Computed values

Compound & Symmetry & Method & Theoretical bandgap [eV] \\
\hline
Ru4YCsGe2As2 & P4/mmm, #123 & r2SCAN & 0.00 \\
Cu4TiTe4 & P-43m & HSE06 & 1.67 \\
Ba7Ca8NiO32 & P1, #1 & PBE0 & 4.48 \\
Ag2HgSnTe2S2 & C2 & HSE06 with spin-orbit coupling & 0.55 \\
Al2Be3Mg15 & P-6m2, #187 & r2SCAN & 0.00 \\
Sc2ON & R-3m, #166 & r2SCAN & 0.00 \\
ScZr3O & Pm-3m & r2SCAN & 0.00 \\
chalcopyrite SnMgP2 & - & QSGW & 2.51 \\